First-principles data

gallium monotelluride, isolated sheet, in-plane strain ε$_{xx}$ = ε$_{yy}$ = +2.4%
functional: GGA-PBE
electron affinity: 4.1 eV

AlGa$_3$O$_6$ (space group Pm)
functional: GGA-PBEsol
average nearest-neighbor distance around Al (CN = 5): 1.997 angstrom
average nearest-neighbor distance around Ga (CN = 5): 1.950 angstrom

Ga$_4$AlP$_5$ (space group R3m), (11-20) face, 3.8 Å thick layer
functional: LDA
average distance from each atom to its closest neighbor: 2.268 angstrom
vertical distance between the film's topmost and bottommost nuclei: 2.358 angstrom
minimum nearest-neighbour distance: 2.263 angstrom

NiCuAl2 (space group P4/mmm), (110) surface, 4.1 Å film
functional: GGA-PBEsol
workfunction: 4.5 eV

MoSeTe (space group P3m1)
functional: rev-vdW-DF2
cell length a: 3.418 angstrom
unit-cell edge length c: 27.07 angstrom
theoretical density: 7.335 g/cc
average distance from each atom to its closest neighbor: 2.611 angstrom
average spacing between neighboring layers: 6.768 angstrom

A15 V$_3$Ir
functional: r²SCAN
cell length a: 4.761 angstrom
experimental value: a = 4.788 Å (A15)

YScAl2N4 (space group Pmmm)
functional: LDA
hole eff. mass (directional harmonic avg.): 0.366 m₀

Sn3GeSe8 (space group P-3m1), sheet, 2 layers
functional: LDA
ionisation energy: 6.1 eV